Computed values

## PdNiGe2 in #31
r2SCAN results
remark: doubtful: it includes the strain energy of another functional's geometry
formation energy: -0.29 eV atom⁻¹

## HfNbO4 in #14
LDA results
remark: doubtful: it includes the strain energy of another functional's geometry
formation energy: -3.30 eV atom⁻¹

## Ti2Nb3CN4(010) surface in #71, 8.6 Å slab
PBEsol results
near-Fermi-level density of states (DOS, window half-width ≈ 0.2 eV): 0.383 states/eV per atom

## ordered ZnSe0.5S0.5 in #115
GLLB-SC results
calculated energy band gap: 2.81 eV